Hf4Bi2AsP [P-3m1], neutral P interstitial, 32-atom cell
functional: LAK
density of states within about 0.4 eV of the Fermi level: 0.320 states/eV per atom